Calculated properties

Task: estimate the vdW-DF2 result for PH3 adsorbed on bare Co(0001) (coverage 1.19 per nm², intact) (remark: at best metastable, as a reacted form is lower in r2SCAN+rVV10).
Answer: shortest bond from adsorbate P to surface Co 2.24 Å

Q: What does HSE06 give for a native Ga interstitial in InGaZnO4 [P2/m, no. 10] (ordered-cation model, N↑ − N↓ equivalent to 1 μB at q = +2 and 0 μB at q = +1, q = +2 not in its lowest-energy configuration but a metastable one) (remark: one charge is never the lowest (negative U); the same atoms are lower as another defect)?
A: The mass-weighted displacement ΔQ between the charge states (+2/+1) is 1.62 amu^½ Å and the largest displacement of an atom between the charge states (+2/+1) is 0.11 Å.

Task: estimate the r2SCAN+rVV10 result for a gain peak (mostly the antisymmetric deformation of CH3 bonded to N; the lower in wavenumber of 2 such) in the infrared difference spectrum (after less before, reacting groups only, field normal to the surface, 20 cm-1 line width) of the step O-H* + SiMe2(NMe2)2 → O-SiMe2(NMe2)* + HNMe2 on hydroxylated m-HfO2(-111) surface (OH coverage: 2.3 nm⁻² terminal, 2.3 nm⁻² bridging) (supercell cross-section 1.3 nm²) (remark: not checked against measurements; the product may have lower forms).
Answer: infrared intensity gained (per cell, as that of one line of the same height) 5.7 km/mol

Task: estimate the PBE0-D3(BJ)//ωB97X-D3(BJ) result for the reaction CClI3(g) + e⁻ → CClI2⁻(g) + I(g) (remark: not checked against measurements).
Answer: thermochemical threshold energy at 0 K -0.68 eV

Q: What does RPBE give for Si segregated at the Σ5 (210)[001] symmetric tilt grain boundary in bcc Mo (solute coverage of one atom per 0.89 nm²) (remark: only its sign in r2SCAN was checked against measurements)?
A: The Rice-Wang change in the work of separation per solute atom (negative if embrittling) (solute at its most stable site on either fracture surface) is -0.27 eV.

Q: What does B2GP-PLYP-D3(BJ)//ωB97X-D3(BJ) give for the gas-phase dissociative electron attachment e⁻ + SbH2Me → SbHMe⁻ + H (remark: not checked against measurements)?
A: The thermochemical threshold energy at 0 K is 1.71 eV.

Task: estimate the RPBE//rev-vdW-DF2 result for the reaction Ni(iPr-amd)2* → Ni(CH3CH(CH3)NC(CH3)NC(CH3)CH3)(iPr-amd)* + H* on Ni-terminated δ-Ni2Si(100) (axes b < a < c) (iPr-amd: N,N'-diisopropylacetamidinate) (remark: the barrier may be too low, as DFT didn't follow the whole path).
Answer: energy of the transition state relative to the gas-phase reactant 1.25 eV

Task: estimate the HSE06 on r2SCAN+rVV10 geometries result for ZrO2 (polar orthorhombic Pca2₁) doped with Gd on 6.25% of the cation sublattice and charge-balanced by vacancies on 1.56% of O sites ((111) film biaxially strained by +2%, one Zr30Gd2O63 SQS, P reversal in 32 f.u., lowest path found, path unconstrained) (remark: 4f levels left out).
Answer: calculated band gap (at the transition state) 5.33 eV

Q: What does PBE0-D3(BJ)/SMD//B3LYP-D4 give for Si-C bond breaking in the Si(OH)3-CH2SiH3 model cluster for SiC or SiCO (etch species: OH⁻, solvent: water) (4 additional explicit H₂O, etchant at 1 mol L⁻¹, associative reaction path) (remark: this method missed its lab check; B3LYP-D4 and ωB97M-V disagree, so the saddle may be misplaced)?
A: The Gibbs energy barrier at 25 °C (largest rise from the reactants or any minimum reached first) is 108.1 kJ/mol and the log10 of the Eyring rate per bond in s⁻¹ (25 °C, 1 mol/L of etchant) is -6.1.

Task: estimate the r2SCAN+rVV10 result for single Li atom on freestanding InSe monolayer with one Se vacancy in the top Se layer (remark: this method missed its lab check).
Answer: binding energy (at its deepest site, against the free atom, positive if bound) 2.45 eV, energy relative to the free atom (at the transition state for passing through) -1.23 eV, energy relative to bulk Li (at its deepest site) -0.83 eV, energy relative to bulk Li (at the transition state for passing through) 0.39 eV, energy relative to an adatom on the pristine sheet (at its deepest site) -0.86 eV and energy relative to an adatom on the pristine sheet (at the transition state for passing through) 0.36 eV

Task: estimate the harmonic transition-state theory on RPBE//rev-vdW-DF2 result for CH3O(ads) → CH3(ads) + O(ads) on CoSi(100) with mixed Co/Si termination.
Answer: log10 of the forward rate constant in s⁻¹ (200 °C) -2.9, log10 of the forward rate constant in s⁻¹ (300 °C) -0.1, log10 of the forward rate constant in s⁻¹ (400 °C) 1.9 and log10 of the backward rate constant in s⁻¹ (300 °C, per site at unit coverages) -2.5

Q: What does optB88-vdW//r2SCAN+rVV10 give for the reaction O-[C3H9Si]* + Ru(EtCp)2 → O-Ru(EtCp)* + [C3H9Si]EtCp (Ru(EtCp)2 = bis(ethylcyclopentadienyl)ruthenium) at a full inhibitor layer of (dimethylamino)trimethylsilane (bound by SiMe3(NMe2) + H* → SiC3H9* + C2H7N; 2.7 per nm²) on amorphous Al2O3 with 7.2 OH per nm² (1.11 nm² cell) (remark: not checked against measurements; one patch of a glass that a learned potential made; the slab has a lower form)?
A: The reaction energy (from the separated reactants to the adsorbed products) is 2.86 eV and the reaction energy (from the separated reactants to the separated products) is 3.49 eV.

Task: estimate the rev-vdW-DF2 result for Ir(CH3C(O)CHC(CH2)O)(acac)2 adsorbed on Al/Ir-terminated IrAl(110) (acac: acetylacetonate).
Answer: shortest bond from adsorbate Ir to surface Ir 2.66 Å, shortest bond from adsorbate Ir to surface Al 3.08 Å, shortest bond from adsorbate C to surface Ir 2.20 Å, shortest bond from adsorbate C to surface Al 2.35 Å, shortest bond from adsorbate O to surface Al 1.84 Å and longest C-C bond length within the adsorbate 1.52 Å

Q: What does PBEsol + non-self-consistent spin-orbit coupling on rescaled r2SCAN geometries give for a free-standing 0.67 nm thick (110) film of W [Im-3m] (3 atomic layers, with 7 H atoms/nm² adsorbed in an ordered layer on the top face, 300 K, current along [001]) (remark: not checked against measurements)?
A: The ballistic conductance per width is 8.23 G₀/nm, the ballistic conductance per cross-sectional area is 0.953 ×10¹⁵ S/m², the ratio to the bulk's ballistic conductance per area is 1.07, the ratio to the bulk's conductivity (at the same constant relaxation time) is 0.771 and the ratio to the clean film's ballistic conductance (along the same crystal direction) is 0.726.

Task: estimate the HSE06 result for V_O near the GeO2/Ge(001) interface (4.9 Å from interface 2 in a-GeO2, coordinated by 2 Ge) (remark: one site in one model; shallow levels aren't counted).
Answer: stable charge across the gap of Ge 0.00 e

Q: What does r2SCAN on HSE06 geometries give for Al on Ga's site next to interstitial N in wurtzite GaN [P63mc] (charge +1, spin 1, about Cs symmetry, nucleus: Ga with 4 N at 1.90 to 1.98 Å, 2.68 Å from the atom with the most spin) (remark: the isotropic part lacks core polarization; in a test radical the isotropic part was over 25% off the all-electron value)?
A: The isotropic ⁶⁹Ga hyperfine coupling a is 54.6 MHz and the axial ⁶⁹Ga hyperfine coupling b (A∥ = a + 2b) is 11.2 MHz.

Q: What does HSE06 give for an ordinary near-interfacial Si–Si bond in a SiO2-on-Si0.5Ge0.5(001) stack (Si0.5Ge0.5 strained to a∥ = a_Si) (1.6 Å into the Si0.5Ge0.5 from interface 1, at a site bonded to 1 Ge + 1 O + 2 Si) (remark: one site in one model)?
A: The net spin moment (charge state 0) is 0.00 μB and the shortest distance across the vacancy, Si-Si (charge state 0) is 2.33 Å.

Q: What does rev-vdW-DF2 give for the reaction CO2* → CO* + O* on Si-terminated TaSi2(10-12) (remark: not checked against measurements; the surface itself rearranges)?
A: The reaction energy (each species adsorbed separately) is -1.49 eV.

Q: What does rev-vdW-DF2//r2SCAN+rVV10 give for MeSH adsorbed on α-quartz SiO2(0001) with 9.7 geminal silanols per nm² (molecular adsorbate, areal density 0.70 nm⁻²) (remark: the same calculation in r2SCAN+rVV10 missed its lab check)?
A: The adsorption energy (negative if bound) is -0.35 eV.

Task: estimate the r2SCAN result for rock salt AlN with compensating vacancies on 2.08% of the cation sites and compensating vacancies on 2.08% of the N sites (stress-free, Al47N47 cell).
Answer: lattice constant a 4.045 Å

Q: What does PBE0-D3(BJ)//ωB97X-D3(BJ) give for the gas-phase dissociation SbH2(tBu) → SbH2 + tBu (remark: not checked against measurements)?
A: The bond dissociation energy at 0 K is 1.94 eV.

Task: estimate the transition-state theory on optB88-vdW//r2SCAN+rVV10 (no better than guessing on published processes) result for the initial uptake of HfCl4 after the inhibitor trimethoxy(propyl)silane (100 Pa; a layer with a one-molecule gap in each cell wherever it stays) on adsorbate-free Cu(111) paired with hydroxylated monoclinic-phase ZrO2(-111) bearing 4.5 bridging OH per square nanometre (P_prec = 10 Pa) (remark: r2SCAN+rVV10 missed its lab check on sticking probabilities; first steps on ideal surfaces, not a film's selectivity; the limits are for a further step that takes 1 s or no time; this approach missed its lab check on selectivity; uptake on ZrO2 is rough).
Answer: lower limit of log10 of the uptake rate on Cu(111) over that on ZrO2 (150 °C) -8.1, lower limit of log10 of the uptake rate on Cu(111) over that on ZrO2 (250 °C) -9.6, lower limit of log10 of the uptake rate on Cu(111) over that on ZrO2 (350 °C) -10.6, upper limit of log10 of the uptake rate on Cu(111) over that on ZrO2 (150 °C) 0.0, upper limit of log10 of the uptake rate on Cu(111) over that on ZrO2 (250 °C) 0.0 and upper limit of log10 of the uptake rate on Cu(111) over that on ZrO2 (350 °C) 0.0

Q: What does a mean-field microkinetic model on rev-vdW-DF2 (worse than guessing on published processes) give for thermal ALD of RuAl on Al-terminated RuAl(100) from Ru(C6H6)(chd), then Al(C2H5)3 (doses: 10 Pa for 2 s then 100 Pa for 10 s, with 5 s purges, chd: 1,3-cyclohexadiene) (remark: this model missed its lab check; growth from the precursor alone may be false; the model has no sink for the precursor's carbon, so any that stays limits growth; the cycles deposit an excess of the co-reactant's metal; the co-reactant alone keeps depositing its own metal)?
A: The net Al growth per cycle (200 °C) is 44 atoms/nm² and the net Ru growth per cycle (200 °C) is 0.00 atoms/nm².

Task: estimate the RPBE//r2SCAN+rVV10 result for the removal of one surface atom as AsCl3(g) on Cl adsorbed on clean GaAs(110), coverage 13.3 nm⁻² (1.35 nm^2 surface supercell) (remark: not checked against measurements; a rebuilt layer, which a real surface needn't reach; an upper bound).
Answer: removal energy (at the easiest site found, with any ligands taken from the surface) -0.29 eV